DFT results

r²SCAN predicts that interstitial H in amorphous In-Ga-Zn oxide (In:Ga:Zn = 4:2:3) (Fermi level at the conduction band minimum, against ½H2) (remark: a learned potential made the glass; the activation energy is too high, to judge by measurements) has a sample-to-sample σ of the lowest-site formation energy plus long-range migration barrier, q = +1 of 0.10 eV.
HSE predicts that oxygen vacancy in amorphous Ga–Zn–O (Ga:Zn = 1:5) (EF − E_CBM = 0, Δμ = 0 with respect to ½O2) (remark: a learned potential made the glass; not checked against measurements) has a sample-to-sample σ of the lowest-site formation energy plus long-range migration barrier, q = +2 of 0.34 eV.
HISS predicts that oxygen vacancy in amorphous Ga–Zn–O (Ga:Zn = 2:1) (EF − E_CBM = 0, Δμ = 0 with respect to ½O2) (remark: a learned potential made the glass; not checked against measurements) has a sample-to-sample σ of the lowest-site formation energy plus long-range migration barrier, q = +2 of 0.20 eV.
DD-PBE0 gives interstitial H in amorphous In-Zn oxide (In:Zn = 1:1) (Fermi level at the conduction band minimum, against ½H2) (remark: a learned potential made the glass; the activation energy is too high, to judge by measurements) a sample-to-sample σ of the lowest-site formation energy plus long-range migration barrier, q = +1 of 0.09 eV.